DFT results

Bi25FeO39 (P1), (010) surface by r2SCAN+U => γ_surf 0.48 J m-2
spinel Mg2GeO4(211) surface by r²SCAN => γ_surf 1.90 J m-2
Si7C (P-43m), (211) surface by r²SCAN => γ_surf 1.23 J m-2
cristobalite-type PON(101) surface (I212121, orthorhombic) by r²SCAN => γ_surf 1.27 J m-2
monoclinic Cd3Te2S(010) surface (Cc, monoclinic) by r²SCAN => γ_surf 0.31 J m-2
tetragonal KYTe4(001) surface (P4/nbm, tetragonal) by r2SCAN+rVV10 (remark: may be polar) => γ_surf 0.64 J m-2
rhombohedral Zr6Ti2Re(12-32) surface (R-3, rhombohedral) by r²SCAN => γ_surf 1.78 J m-2
orthorhombic Ca2Cu3Zn8Al6(100) surface (Cmcm, orthorhombic) by r²SCAN => γ_surf 1.16 J m-2
tetragonal Rb3TbF6(310) surface (I4/mmm, tetragonal) by r²SCAN (remark: perhaps lowered by a distortion) => γ_surf 0.12 J m-2
hexagonal BaTiO3(11-26) surface (P63/mmc, hexagonal) by r²SCAN => γ_surf 1.23 J m-2
tetragonal WOF4(100) surface (I4/m, tetragonal) by r2SCAN+U+rVV10 => γ_surf 0.11 J m-2
cubic CsAlSi16(100) surface (Fd-3m, cubic) by r²SCAN => γ_surf 1.18 J m-2
monoclinic HgGe2O5(100) surface (C2/c, monoclinic) by r²SCAN => γ_surf 0.48 J m-2
tetragonal ScZr2N3(110) surface (P4/nmm, tetragonal) by r²SCAN => γ_surf 1.53 J m-2
orthorhombic CoNiPt(015) surface (Imm2, orthorhombic) by r²SCAN => γ_surf 2.10 J m-2
rhombohedral Sc3AsSe2(10-11) surface (R-3m, rhombohedral) by r²SCAN => γ_surf 1.09 J m-2
monoclinic Cs4Si4Te3Se7(110) surface (Cc, monoclinic) by r2SCAN+rVV10 => γ_surf 0.22 J m-2
rhombohedral GeBr2(10-14) surface (R-3m, rhombohedral) by r2SCAN+D4 => γ_surf 0.07 J m-2
rhombohedral Ga9Al3O17(11-20) surface (R3m, rhombohedral) by r²SCAN => γ_surf 1.43 J m-2
monoclinic Na3Zr4Se7(311) surface (C2/m, monoclinic) by r²SCAN => γ_surf 0.40 J m-2
triclinic TeSe5(100) surface (P1, triclinic) by r2SCAN+rVV10 => γ_surf 0.21 J m-2
rhombohedral K2Sr6Cd7Ge39(21-31) surface (R3, rhombohedral) by r2SCAN+rVV10 (remark: perhaps lowered by a distortion) => γ_surf 0.81 J m-2
trigonal Na11Ca2Sc2As3(0001) surface (P-3m1, trigonal) by r²SCAN => γ_surf 0.19 J m-2
triclinic TlSbSeS(01-1) surface (P-1, triclinic) by r2SCAN+rVV10 => γ_surf 0.29 J m-2